First-principles data

SiClF2 adsorbed on the Si-terminated TaSi2(10-12) surface
functional: optB88-vdW//rev-vdW-DF2
remark: the same calculation in rev-vdW-DF2 missed its lab check
E_f (vs. HF(g), SiH4(g), HCl(g), H2(g)): -4.19 eV

Sc(CH3CH(CH2)CH3)Cp2 adsorbed on Al/Sc-terminated Al3Sc(111)
functional: rev-vdW-DF2
remark: this method missed its lab check; a pose with a barely broken bond is lower; some starts fell apart, so it may be short-lived
energy of formation from Sc(s), CH4(g) and H2(g): 10.69 eV

Ir(CH2CHCHCH2)Cp adsorbed on Ir(111)
functional: r2SCAN+rVV10//rev-vdW-DF2
remark: the same calculation in rev-vdW-DF2 missed its lab check
formation energy (against Ir(CH2CHCHCH2)Cp(g)): -1.34 eV
energy of formation from Ir(s), CH4(g) and H2(g): 11.31 eV

MoN(CO)2 adsorbed on Mo(110)
functional: RPBE//rev-vdW-DF2
remark: the same calculation in rev-vdW-DF2 missed its lab check
formation energy relative to Mo(s), CH4(g), H2O(g), NH3(g) and H2(g): 2.29 eV

Al(CH3)2 adsorbed on the Ru (10-11) facet
functional: rev-vdW-DF2
remark: this method missed its lab check; some starts fell apart, so it may be short-lived
energy of formation from Al(s), CH4(g) and H2(g): -0.77 eV

fluorine incorporated in place of oxygen in an amorphous oxide of In, Ga and Zn in the atomic ratio 4:1:1, O site coordinated by one Ga (2.00 Å), one Zn (2.07 Å) and two In (2.27, 2.30 Å) in the pristine host, Fermi level at CBM, relative to ½F2 and ½O2
functional: HSE06 (relaxed in HSE06)
remark: a learned potential made the glass; not checked against measurements; one site in one model
formation energy in charge state +1: -1.65 eV

Rh(C2H5)(CO)2 adsorbed on Rh(111)
functional: optB88-vdW//rev-vdW-DF2
remark: the same calculation in rev-vdW-DF2 missed its lab check
formation energy referenced to solid Rh and gas-phase CH4, H2O and H2: 3.21 eV

an O vacancy near the interface of Al2O3 on As-terminated In0.5Ga0.5As(001), 4.1 Å into the amorphous Al2O3 from interface 1, the upper As-terminated (001) face of In0.5Ga0.5As against Al2O3, at a site bonded to 3 Al, Fermi level at the VBM of In0.5Ga0.5As, against O2 molecules
functional: HISS
remark: one site in one model; not converged with the cell's size; not checked against measurements
defect formation energy in charge state 0: 6.63 eV

SiH3 adsorbed on Ni/Si-terminated NiSi(111)
functional: r2SCAN+rVV10//rev-vdW-DF2
remark: the same calculation in rev-vdW-DF2 missed its lab check
formation energy with SiH4(g) and H2(g) as reference states: -0.97 eV

fluorine substituting for oxygen in amorphous indium gallium oxide with In:Ga = 1:2, O site with initial bond lengths O–Ga 1.90, 1.90, 1.97 Å and O–In 2.54 Å, Fermi level at the CBM, chemical potentials from ½F2 and ½O2
functional: HSE06 (relaxed in HSE06)
remark: a learned potential made the glass; not checked against measurements; one site in one model
formation energy in charge state +1: 0.09 eV

molecular O2 trapped interstitially in an amorphous In/Ga/Zn oxide, In:Ga:Zn = 10:1:1, for EF at the CB minimum and a reservoir of O2 gas, at the edge of a void where it settles at charge 0 as triplet O2 with a 2.64 Å O–In bond, the remaining O having zero metal coordination
functional: r2SCAN
remark: a learned potential made the glass; not checked against measurements, and a related check on crystals missed; without dispersion; one site in one model; includes a lasting rearrangement of the glass
formation energy in charge state -2: 0.29 eV

V_O defect in the interface region of a-HfO2 on a-InGa3Zn2O8, d = 1.4 Å from interface 1 into a-InGa3Zn2O8, first shell 2 Ga / 1 Hf, EF = EV (a-InGa3Zn2O8), μ ref. O2 molecule
functional: r2SCAN
remark: one site in one model; includes a wider rearrangement of the stack; not converged with the cell's size; a lower structure may be missing; not checked against measurements
defect formation energy in charge state +2: -1.66 eV

nitrogen substituting for oxygen in amorphous indium gallium oxide with In:Ga = 1:1, at an O site with original Ga–O bond lengths of 1.85, 1.88 and 2.04 Å, EF at the CBM, referenced to ½N2 and ½O2
functional: r2SCAN
remark: a learned potential made the glass; not checked against measurements, and a related check on crystals missed; a single hole may be bound too weakly; one site in one model
formation energy in charge state 0: 4.49 eV

an O vacancy holding one H in amorphous Ga2O3, mean over sites, Fermi level at the conduction band minimum, against ½O2 and ½H2
functional: HSE06 (relaxed in HSE06)
remark: a learned potential made the glass; not checked against measurements
formation energy in charge state +1: 4.28 eV
formation energy in charge state -1: 4.30 eV

SiOCH(CH2N(CH3)2)(CH3) adsorbed on Si-terminated NiSi2(111)
functional: optB88-vdW//rev-vdW-DF2
remark: the same calculation in rev-vdW-DF2 missed its lab check
ΔEf (references: CH4(g), NH3(g), H2O(g), SiH4(g), H2(g)): 3.01 eV

interstitial H near the interface of Al2O3 on GaN(0001), 1.3 Å into the GaN from interface 1, the Ga face, (0001), of GaN against Al2O3, bonded to 1 N at charge +1, bonded to 1 Ga at charge -1, Fermi level at the VBM of GaN, against H2 molecules
functional: r2SCAN
remark: one site in one model; not checked against measurements
defect formation energy in charge state +1: -0.30 eV

Zr(CH2)(CH3) adsorbed on Si-terminated ZrSi2(021) (axes c < a < b)
functional: r2SCAN+rVV10//rev-vdW-DF2
remark: the same calculation in rev-vdW-DF2 missed its lab check
energy of formation from Zr(s), CH4(g) and H2(g): -0.29 eV

substitutional nitrogen impurity (N_O) in low-density (5.24 g cm⁻³) amorphous InGaZnO4, O site, pre-defect bonds 1.82/1.89 Å to Ga and 2.03 Å to Zn, EF = EC, vs. ½N2 and ½O2
functional: r2SCAN
remark: a learned potential made the glass; not checked against measurements, and a related check on crystals missed; one site in one model
formation energy in charge state -1: 4.03 eV

Ti(NH3)Cp2 adsorbed on N/Ti-terminated TiN(100)
functional: r2SCAN+rVV10//rev-vdW-DF2
remark: the same calculation in rev-vdW-DF2 missed its lab check
formation energy referenced to solid Ti and gas-phase CH4, NH3 and H2: 9.90 eV

CH3N(CH)NH2 adsorbed on Ni(111)
functional: r2SCAN+rVV10//rev-vdW-DF2
remark: the same calculation in rev-vdW-DF2 missed its lab check
formation energy w.r.t. CH4(g) + NH3(g) + H2(g): 3.21 eV

Al(N(CH3)3) adsorbed on Al/Rh-terminated RhAl(110)
functional: rev-vdW-DF2
remark: this method missed its lab check
formation energy referenced to solid Al and gas-phase CH4, NH3 and H2: 0.55 eV

CCHCHC adsorbed on Si/Ti-terminated C54-TiSi2(131) (axes a < b < c)
functional: optB88-vdW//rev-vdW-DF2
remark: the same calculation in rev-vdW-DF2 missed its lab check
formation energy with CH4(g) and H2(g) as reference states: 4.25 eV

O_i in a-In-Zn-O (In:Zn = 5:1), site that forms a peroxide in charge state 0, with O–In bond lengths of 2.16 and 2.24 Å for one O and 2.16 and 2.28 Å for the other, EF at the CBM, referenced to ½O2
functional: HISS
remark: a learned potential made the glass; not checked against measurements, and a related check on crystals missed; one site in one model
formation energy in charge state 0: 0.50 eV

SiH2CH3 adsorbed on Sc/Si-terminated ScSi(010) (axes c < a < b)
functional: r2SCAN+rVV10//rev-vdW-DF2
remark: the same calculation in rev-vdW-DF2 missed its lab check; the program warned about an electronic state
formation energy w.r.t. CH4(g) + SiH4(g) + H2(g): -0.66 eV